Calculated properties

GGA-PBEsol predicts that the (100) surface of TiWO5 [Pmn21] (3.8 Å film) has a surface energy of 0.48 J/m2.
GGA-PBEsol gives Nb₄C₅ [I4/m] a density of 6.721 g/cm³, a mean distance to the nearest neighbour of 2.150 Å, a lattice constant a of 6.987 Å, a lattice constant c of 4.370 Å and a mean distance from C to its 4 nearest neighbours of 2.186 Å.
PET-OMAD-S (machine-learned potential) gives Zn₃CdSe₄ [P4̄3m] a volume of 23.7 Å³/atom.
LDA gives NbWS₃Se [Pmm2] a density of states within about 0.4 eV of the Fermi level of 0.419 states/eV per atom.
r2SCAN+D3(BJ) gives nitrogen at the carbon position (site 2 of 8) in GeSi₇C₈ [R3m] (doped with 12.5% nitrogen) a calculated widest gap near the Fermi level of 1.086 eV and a calculated gap between filled and empty levels of 0.000 eV.
PBE+D4 gives a neutral aluminum vacancy (site 1 of 4) in InGa₃Al₂P₂As₄ [P1] (periodic cell with 24 atoms) (remark: doubtful) a net spin moment of the cell of 0.499 μB and a largest spin moment on one atom of 0.065 μB.
PW91 gives a sheet of AgBP₂S₆ [C2] (3 layers thick) an electron affinity of 4.54 eV.
r²SCAN gives a (110) film of FeCo (thickness: approx. 10 Å) a calculated band gap of 0.00 eV.
GGA-PBEsol gives bismuth at the germanium position in quartz-type GeO₂ (doped with 16.7% bismuth) a net spin moment of the cell of 1 μB and a largest spin moment on one atom of 0.254 μB.
GGA-PBEsol predicts that the (100) surface plane of InGaTe₅ [I4̄] (film 4.0 angstroms in thickness) (remark: doubtful: the cell's symmetry or starting geometry may have kept it from a lower structure) has a surface energy of 0.28 J/m2.
PET-OMat-S (machine-learned potential) predicts that manganese at the aluminum position (site 2 of 2) in InGa₃Al₂N₆ [P3m1] (substituted fraction x = 1/6) has a substitution energy of 3.25 eV.
GGA-PBE predicts that the (112̄0) surface plane of CuGaAsBr [R3m] (film 4.1 angstroms in thickness) has an electron affinity of 3.49 eV.
rev-vdW-DF2 gives N substituting for S (next to 3 Cr) in WCrS2Se2 [P3m1] (1 in 8) a lattice constant a of 3.166 Å, a lattice constant c of 12.53 Å, a mean distance from the doped site to its 3 nearest neighbours of 1.877 Å and a change in volume per atom of -1.300 %.
LDA predicts that the (010) surface of SiGe [Pmm2] (5.9 Å film, hydrogen-capped) has an ionization energy of 4.52 eV.
HSE06+D3(BJ) predicts that a sheet of AsI₃ [P3̄1m] (4 layers thick) has a calculated band gap of 2.62 eV. Experimentally, bulk AsI3 (R-3) has a band gap of 2.31 eV (90 K, indirect, optical absorption).
rev-vdW-DF2 gives a neutral carbon vacancy (site 2 of 2) in graphite (C) [P6₃/mmc] (periodic cell with 48 atoms) (remark: doubtful) a net spin moment of the cell of 0.229 μB and a largest spin moment on one atom of 0.041 μB.
r2SCAN+rVV10 gives a sheet of MoSTe [P3m1] (2 layers thick) (remark: doubtful) an ionization energy of 6.07 eV.
PBE+D3(BJ) predicts that a sheet of RuPd₄AlI₂ [I4/mmm] (2 layers thick) has a cleavage energy of 0.50 J/m2.
r²SCAN gives bromine at the selenium position in BaCu₂Se₂ [I4/mmm] (substituted fraction x = 1/10) (remark: doubtful: it includes the strain energy of another functional's geometry) a substitution energy of 0.90 eV.
GGA-PBE gives the (010) surface of MgCd2SeTe2 [Cm] (6.7 Å film) an electron affinity of 3.71 eV.
r²SCAN gives the (010) surface plane of GeSe₂O₆ [P2₁/c] (film 7.0 angstroms in thickness) a mean distance to the nearest neighbour of 1.735 Å, a distance between the film's outermost nuclei of 7.011 Å and a shortest distance between two atoms of 1.621 Å.
r²SCAN predicts that Ti₂CSi [Pmc2₁] has a density of states within about 0.2 eV of the Fermi level of 0.226 states/eV per atom.
PET-OMat-S+D3(BJ) (machine-learned potential) gives the (112̄0) surface plane of CdHgTe₂ [R3m] (film 4.6 angstroms in thickness) a surface energy of 0.28 J/m2.
LDA predicts that a sheet of CdCl₂ [R3̄m] (2 layers thick) has an electron affinity of 4.69 eV.
PBEsol+D3 predicts that a sheet of Ga2SbAs [P4mm] (1 layer) (remark: doubtful) has a density of states within about 0.2 eV of the Fermi level of 0.215 states/eV per atom.
GGA-PBEsol predicts that the (001) surface plane of pyrite-type PtBi₂ [Pa3̄] (film 6.7 angstroms in thickness) has a surface energy of 0.68 J/m2.
GGA-PBEsol predicts that the (0001) surface plane of LiFe₆Ge₄ [R3̄m] (film 12.7 angstroms in thickness) (remark: doubtful) has a spin polarisation near the Fermi level of -53.64 %.
GGA-PBEsol gives the (101̄0) surface plane of wurtzite InAs (film 14.9 angstroms in thickness) an ionization energy of 4.85 eV. When InAs (F-43m) is measured, the ionisation energy is 5.42 eV.
LDA predicts that the (11-20) surface of FeNiAs4 [R-3m] (6.1 Å film) (remark: doubtful) has a density of states within about 0.2 eV of the Fermi level of 0.640 states/eV per atom.
GGA-PBE predicts that a neutral sulfur vacancy (next to 4 Zn) in HgZnS₂ [R3m] (periodic cell with 32 atoms) has a mean outward shift of the defect site's first shell of neighbours of -0.016 Å and a largest shift of a host atom of 0.735 Å.
r²SCAN gives the (100) surface plane of Pd₂Au₃Ag [C2/m] (film 4.6 angstroms in thickness) a mean distance to the nearest neighbour of 2.806 Å, a distance between the film's outermost nuclei of 2.570 Å and a shortest distance between two atoms of 2.751 Å.
GGA-PBEsol gives the (010) surface plane of Zr₃TiN₂ [Amm2] (film 15.4 angstroms in thickness) (remark: doubtful: it includes the strain energy of another functional's geometry) a surface energy of 2.48 J/m2.